crystal & space group & theory & remark & formation energy per atom [eV per atom] \\
\hline
SnCuRhMg & #216 & DFT-LDA & doubtful: it includes the strain energy of another functional's geometry & -0.33 \\
B4AlP3As2 & #44 & DFT-LDA & - & -0.20 \\
VNbY2Se8 & #82 & TM & - & -0.98 \\
NiY3Te & #11 & BEEF-vdW & doubtful: it includes the strain energy of another functional's geometry & -0.70 \\